formula	space group	theory	result	measured
GdGaO3	Pnma	HSE06, on the structure from r²SCAN	clamped-ion dielectric permittivity ε(∞) 4.17	-
orthorhombic Ga2O5Zr	Cmcm	DFT-r2SCAN	clamped-ion dielectric permittivity ε(∞) 3.90; frequency of the lowest Γ-point optical mode 30 cm⁻¹; highest phonon frequency at Γ with the non-analytical term correction 828 cm⁻¹	-
monoclinic Gd2MoO6	-	HSE06, on the structure from r²SCAN	clamped-ion dielectric permittivity ε(∞) 4.21	-
stolzite (O4PbW)	-	DFT-r2SCAN	clamped-ion dielectric permittivity ε(∞) 4.57; frequency of the lowest Γ-point optical mode 59 cm⁻¹; highest phonon frequency at Γ with the non-analytical term correction 918 cm⁻¹	electronic permittivity 4.3 (single crystal, in the basal plane, 293 K, infrared reflectivity oscillator fit)
CdHfTa2O8	C2/c	DFT-HSE06	clamped-ion dielectric permittivity ε(∞) 4.29; frequency of the lowest Γ-point optical mode 60 cm⁻¹; highest phonon frequency at Γ with the non-analytical term correction 864 cm⁻¹	-
monoclinic O6ThZr2	C2/m	DFT-r2SCAN	clamped-ion dielectric permittivity ε(∞) 4.16; frequency of the lowest Γ-point optical mode 105 cm⁻¹; highest phonon frequency at Γ with the non-analytical term correction 741 cm⁻¹	-
orthorhombic O6SrTa2	Pnma	DFT-r2SCAN	clamped-ion dielectric permittivity ε(∞) 4.47; frequency of the lowest Γ-point optical mode 44 cm⁻¹; highest phonon frequency at Γ with the non-analytical term correction 910 cm⁻¹	-
rhombohedral Hf4O15Pb5Zr	R3m	DFT-r2SCAN	clamped-ion dielectric permittivity ε(∞) 5.33; frequency of the lowest Γ-point optical mode 30 cm⁻¹; highest phonon frequency at Γ with the non-analytical term correction 804 cm⁻¹	-
rhombohedral Ba3MgO4	R-3c	DFT-r2SCAN	clamped-ion dielectric permittivity ε(∞) 3.85; frequency of the lowest Γ-point optical mode 54 cm⁻¹; highest phonon frequency at Γ with the non-analytical term correction 687 cm⁻¹	-
rhombohedral O6Sr3W	R-3	r²SCANh	clamped-ion dielectric permittivity ε(∞) 3.48; frequency of the lowest Γ-point optical mode 85 cm⁻¹; highest phonon frequency at Γ with the non-analytical term correction 802 cm⁻¹	-
H-type La2Si2O7	P-1	DFT-HSE06	clamped-ion dielectric permittivity ε(∞) 3.27; frequency of the lowest Γ-point optical mode 49 cm⁻¹; highest phonon frequency at Γ with the non-analytical term correction 1069 cm⁻¹	-
triclinic Bi2La2Mg3NiO24Sr4Ta4	P-1	HSE06, on the structure from r²SCAN	clamped-ion dielectric permittivity ε(∞) 4.25	-
Tl11CuPa4F32	Cm	PBE0	clamped-ion dielectric permittivity ε(∞) 2.71; frequency of the lowest Γ-point optical mode 4 cm⁻¹; highest phonon frequency at Γ with the non-analytical term correction 556 cm⁻¹	-
monoclinic CaNdNiO6Ta	P21	HSE06, on the structure from r²SCAN+U	clamped-ion dielectric permittivity ε(∞) 4.26	-
NaBaHfSbO6	P42/mmc	DFT-HSE06	clamped-ion dielectric permittivity ε(∞) 3.74; frequency of the lowest Γ-point optical mode 43 cm⁻¹; highest phonon frequency at Γ with the non-analytical term correction 850 cm⁻¹	-
Sc2TiO5	Cmcm	DFT-r2SCAN	clamped-ion dielectric permittivity ε(∞) 4.44; frequency of the lowest Γ-point optical mode 103 cm⁻¹; highest phonon frequency at Γ with the non-analytical term correction 862 cm⁻¹	-
Sr3Ga3TaSi2O14	P321	DFT-HSE06	clamped-ion dielectric permittivity ε(∞) 3.09; frequency of the lowest Γ-point optical mode 61 cm⁻¹; highest phonon frequency at Γ with the non-analytical term correction 1043 cm⁻¹	-
triclinic Ba2O7V2	P-1	DFT-HSE06	clamped-ion dielectric permittivity ε(∞) 3.21; frequency of the lowest Γ-point optical mode 35 cm⁻¹; highest phonon frequency at Γ with the non-analytical term correction 981 cm⁻¹	-
scheelite-type DyNbO4	-	DFT-r2SCAN	clamped-ion dielectric permittivity ε(∞) 4.45; frequency of the lowest Γ-point optical mode 106 cm⁻¹; highest phonon frequency at Γ with the non-analytical term correction 828 cm⁻¹	-
Pb3SnO5	Pmc21	DFT-r2SCAN	clamped-ion dielectric permittivity ε(∞) 5.45; frequency of the lowest Γ-point optical mode 26 cm⁻¹; highest phonon frequency at Γ with the non-analytical term correction 669 cm⁻¹	-
tetragonal Ba3O4	P4/nmm	DFT-r2SCAN	clamped-ion dielectric permittivity ε(∞) 3.76; frequency of the lowest Γ-point optical mode -16 cm⁻¹; highest phonon frequency at Γ with the non-analytical term correction 917 cm⁻¹	-
monoclinic BiO6ScSr2	P21/c	DFT-r2SCAN	clamped-ion dielectric permittivity ε(∞) 4.42; frequency of the lowest Γ-point optical mode 87 cm⁻¹; highest phonon frequency at Γ with the non-analytical term correction 695 cm⁻¹	-
triclinic BiO5Tc	P-1	DFT-r2SCAN	clamped-ion dielectric permittivity ε(∞) 3.93	-
rhombohedral Ca2MgO6W	R3	DFT-HSE06	clamped-ion dielectric permittivity ε(∞) 3.82; frequency of the lowest Γ-point optical mode 98 cm⁻¹; highest phonon frequency at Γ with the non-analytical term correction 864 cm⁻¹	-
monoclinic Ca2ErO6Ta	Pc	DFT-r2SCAN	clamped-ion dielectric permittivity ε(∞) 3.95; frequency of the lowest Γ-point optical mode 65 cm⁻¹; highest phonon frequency at Γ with the non-analytical term correction 757 cm⁻¹	-
trigonal Ba3O18PaTa5	P321	DFT-r2SCAN	clamped-ion dielectric permittivity ε(∞) 3.72; frequency of the lowest Γ-point optical mode 48 cm⁻¹; highest phonon frequency at Γ with the non-analytical term correction 764 cm⁻¹	-
trigonal Ge4O9Sr	P321	DFT-HSE06	clamped-ion dielectric permittivity ε(∞) 3.07; frequency of the lowest Γ-point optical mode 36 cm⁻¹; highest phonon frequency at Γ with the non-analytical term correction 936 cm⁻¹	-
trigonal LaO6SbTi	P312	DFT-HSE06	clamped-ion dielectric permittivity ε(∞) 3.94; frequency of the lowest Γ-point optical mode 112 cm⁻¹; highest phonon frequency at Γ with the non-analytical term correction 733 cm⁻¹	-
orthorhombic O6WY2	P212121	DFT-HSE06	clamped-ion dielectric permittivity ε(∞) 4.04; frequency of the lowest Γ-point optical mode 73 cm⁻¹; highest phonon frequency at Γ with the non-analytical term correction 868 cm⁻¹	-
cubic Ba2HfO6Zr	Fm-3m	DFT-r2SCAN	clamped-ion dielectric permittivity ε(∞) 4.41; frequency of the lowest Γ-point optical mode 43 cm⁻¹; highest phonon frequency at Γ with the non-analytical term correction 808 cm⁻¹	-